DFT results

At the PBE+D3(BJ) level, a neutral native zirconium interstitial in ZrPCl (P3m1) (+0.8% biaxial strain in the (0001) plane, 27-atom supercell) (remark: doubtful) shows a M_tot per cell of 0.220 Bohr magnetons and a largest local magnetic moment (spin contribution) of 0.020 Bohr magnetons.
According to PBE+U, a nitrogen-for-oxygen substitution (site 2 of 3) in TiGe3O8 (C2/m) (12.5% N doping) has a M_tot per cell of 1 Bohr magnetons and a largest local magnetic moment (spin contribution) of 0.584 Bohr magnetons.